Simulation summary

When monoclinic BaAgBiSe3 (P21/m) is calculated with HSE06 + spin-orbit coupling, the undoped conductivity over relaxation time (third, 900 K) is 0.0011 ×10¹⁸ per Ω m s. When monoclinic In2Te2S (C2/m) is calculated with r2SCAN + spin-orbit coupling, the undoped conductivity over relaxation time (best conducting, 600 K) is 1.5e-05 ×10¹⁸ per Ω m s and the undoped conductivity over relaxation time (second, 600 K) is 3.8e-06 ×10¹⁸ per Ω m s. We ran r2SCAN + spin-orbit coupling on orthorhombic ScSbTe3 (Pnma) (remark: The undoped crystal's own electrons and holes change the coefficient by 10 μV/K or more up to 10¹⁸ per cm³ at 600 K and up to 10¹⁹ at 900 K, and the second set's often at heavier doping and lower temperature too. Those values hang on the gap, and on giving electrons and holes the same relaxation time. r2SCAN usually makes a gap too narrow. HSE06 gives these bands a gap of 0.95 eV) and found that its undoped conductivity over relaxation time (c, 300 K) is 1.6e-06 ×10¹⁸ per Ω m s. We ran HSE06 + spin-orbit coupling on sulvanite-type Cu3VSe4 and found that its undoped conductivity over relaxation time (900 K) is 0.00050 ×10¹⁸ per Ω m s.